First-principles data

bare a-Al2O3, surface Al atom (bonded to 3 O, and to C of the adsorbate; 0.1 Å below the adsorbate-free surface's top heavy atom) beside intact adsorbed AlMe3, adsorbed at an areal density of 0.90/nm² | PBEsol ΔSCF on r²SCAN+rVV10 geometries (remark: its lab check passed, but had no case like this; one small patch, and a learned potential made the glass; at best metastable, as a reacted form is lower) | Al 2p3/2 chemical shift referenced to the substrate's own Al 2p3/2 line -0.42 eV